First-principles data

When YCdInO$_4$ (R3m, #160) (keeping the ScCdInO$_4$ lattice) is calculated with DFT-PBEsol, the mean distance to the nearest neighbour is 2.103 Å and the mean distance from the Y site to its 5 nearest neighbours is 2.094 Å.
We ran OFR2 on BaAuSn (P-6m2) and found that its volume is 30.3 Å³ per atom.
When Sr$_2$CrNbO$_6$ (C2/m, #12) (+1% uniaxial deformation along [010]) is calculated with DFT-HSE06 (remark: not the ground state), the largest spin moment on one atom is 2.555 μB, the energy relative to the unstrained cell is 1.007 meV/atom and the uniaxial stress, positive in tension is 2.658 GPa.
When Ba$_{10}$CaLa (I4/mmm, #139) is calculated with revTPSS (remark: doubtful: it includes the strain energy of another functional's geometry), the energy of mixing from Ba5Ca and Ba5La in the P4/mmm structure is -2.199 meV/atom.